DFT results

1. ($\bar{1}$11) Y$_{15}$Ag$_{16}$BiSe$_{32}$ surface (space group P1, #1): r²SCAN surface energy 0.54 J/m2
2. (112) Cu$_2$ZnSnTe$_2$Se$_2$ surface (space group P1, #1): r²SCAN (remark: may be polar) surface energy 0.39 J/m2
3. (001) SbAsSe$_3$ surface (space group Pnma, #62): r2SCAN+rVV10 surface energy 0.20 J/m2
4. (10$\bar{2}$) Cu$_2$VO$_5$ surface (space group P2$_1$/c, #14): r2SCAN+U+rVV10 surface energy 0.59 J/m2